Computed values

Task: estimate the r²SCAN result for BP (R-3m).
Answer: mean on site force constant (B) 308 N/m and mean on site force constant (P) 356 N/m

Q: What does r²SCAN give for the copper scandium oxide Cu3ScO6 (Cmmm)?
A: The mean on site force constant (Cu) is 326 N/m, the mean on site force constant (Sc) is 168 N/m and the mean on site force constant (O) is 213 N/m.

Q: What does r²SCAN give for the scandium boride ScB4 (P4/mbm)?
A: The mean on site force constant (Sc) is 76 N/m and the mean on site force constant (B) is 356 N/m.

Q: What does r²SCAN give for 4H-silicon carbide?
A: The mean on site force constant (Si) is 420 N/m and the mean on site force constant (C) is 406 N/m.

Task: estimate the r²SCAN result for melilite-type La2Be2GeO7.
Answer: mean on site force constant (La) 206 N/m, mean on site force constant (Be) 243 N/m, mean on site force constant (Ge) 594 N/m and mean on site force constant (O) 232 N/m

Task: estimate the r2SCAN+U result for the calcium nickel oxide Ca2Ni3O8 (C2/m).
Answer: mean on site force constant (Ca) 153 N/m, mean on site force constant (Ni) 556 N/m and mean on site force constant (O) 240 N/m

Task: estimate the r2SCAN+U result for the barium cobalt tin oxide BaCo2Sn2O7 (C2/m).
Answer: mean on site force constant (Ba) 99 N/m, mean on site force constant (Co) 171 N/m, mean on site force constant (Sn) 409 N/m and mean on site force constant (O) 178 N/m

Task: estimate the r2SCAN+U result for orthorhombic gadolinium orthoferrite.
Answer: mean on site force constant (Gd) 206 N/m, mean on site force constant (Fe) 248 N/m and mean on site force constant (O) 171 N/m